Simulation summary

Crystal  Space group  Method  N(E_F) [per eV per atom]
La₅Bi₄As  I4/mmm  r2SCAN+rVV10  0.081
AuGeS  Pmn2₁  r2SCAN  0.37
CeVOSe₂  C2/m  r2SCAN  0.76
U₂RuC₂  I4/mmm  r2SCAN  0.43
Nb₄VMo₃  Pmmm  r2SCAN  0.78
MgCu2Si  Cmcm  r2SCAN  0.36
Sc₃CoRh₂  P3̄m1  r2SCAN  0.28
LaYBiTe  R3m  r2SCAN+rVV10  0.43
MgRuRhSi  F-43m  r2SCAN  0.26
MgRh₂Ga₂  P4/mbm  r2SCAN  0.28
Sc₄GaSnN  Cmcm  r2SCAN  0.098
Ac  Fm-3m  r2SCAN  1.91
YPdSn  P6̄2m  r2SCAN  0.33
La₈NiSn₂  C2/m  r2SCAN  0.84
Li2CdGe  Fm-3m  r2SCAN  0.32
TiPd₁₂Sn₃  P4/mmm  r2SCAN  0.23
IrIn₃Sn  C2/m  r2SCAN  0.50
Pt₈Au  Immm  r2SCAN  1.52
In₂GaF₆  C2/m  r2SCAN  0.055
NiAu₁₄In  Amm2  r2SCAN  0.33
CoPdPt  C2/m  r2SCAN  0.78
SrPdAl  P4/nmm  r2SCAN  0.61
Y₅MgZn₆  Immm  r2SCAN  0.58
Ca₂NiPd₃Ga₄  P4̄m2  r2SCAN  0.57
YMg₂CuAu₄  R3̄m  r2SCAN  0.36
Ag₂Au₄Zn₅  P2/m  r2SCAN  0.24
La₃PTe₂  C2/m  r2SCAN+rVV10  0.47
Hf₂ZrAuN  P4/mmm  r2SCAN  0.50
HfTi5N6  C2/m  r2SCAN  0.41
Sr₂Ca₃LaTe₆  C2/m  r2SCAN+rVV10  0.25
CrRu₅Al₄  P4/mmm  r2SCAN  0.62
YCu3Al2  P6/mmm  r2SCAN  0.43